formula	space group	system	functional	shortest interatomic distance to Ni at the core in charge state 0 [Å]	net atomic charge of Ni at the dislocation core from Löwdin population analysis, charge state 0 [e]	Hirshfeld-projected atomic moment of nickel at the dislocation core for defect charge 0 [Bohr magnetons]	distance of the lowest-energy site from the dislocation core centre, charge state 0 [Å]	excess Voronoi cell volume in the defect-free core at its preferred segregation site (charge state 0) [%]
gallium phosphide (GaP)	F-43m	nickel on the gallium sublattice at the Ga-core 30° Shockley partial dislocation, Burgers vector 1/6⟨112⟩, line along ⟨110⟩, glide plane (111), core structure: glide set, with its core atoms paired along the line, one defect per 15.4 Å of line	r2SCAN meta-GGA	2.16	0.67	0.71	0.7	1.9